Computed values

CaY2S3O (space group Cm) by SevenNet-0 (machine-learned potential) => bulk modulus K 58 GPa